When Si(CH3)4 + SiHCl → CH3SiHClSi(CH3)2CH3 (insertion, gas phase) is calculated with ωB97X-D3(BJ), the Hirshfeld charge on the less positive Si at the reaction site in the product is 0.25 e and the Hirshfeld charge on the more positive Si at the reaction site in the product is 0.28 e.